DFT results

Formula; Space group; Functional; Bulk modulus [GPa]
YScAu2Ge2; P3m1; PET-MAD-S 1.6 (machine-learned potential); 99
KSrRhH6 (potassium strontium rhodium hydride); F-43m; PET-OMat-S (machine-learned potential); 32